Simulation summary

We ran r²SCAN on HSE06 geometries on selenium substituting for oxygen (Se_O) in monoclinic zirconia (charge -1, spin 1/2, on the O site with 3 Zr at a mean 2.09 Å, about C1 symmetry, nucleus: Se with 4 Zr at 2.48 to 2.96 Å and 3 O at 2.68 to 2.79 Å, part of the defect, 2.49 Å from the atom with the most spin) (remark: the isotropic part lacks core polarization; in a test radical the isotropic part was over 25% off the all-electron value) and found that its selenium-77 isotropic hfcc is -15.3 MHz and its anisotropic ⁷⁷Se hyperfine coupling constant b (A∥ = a + 2b) is -1.23 MHz.